Simulation summary

Calculations on Rh (fcc) sigma-9 (114)[1-10] symmetric tilt boundary containing Mg (solute coverage of one atom per 1.23 nm²) with r²SCAN (remark: this method missed its lab check) yield a lowest segregation energy, referenced to a substitutional site in bulk Rh (negative values favour segregation) of -0.66 eV.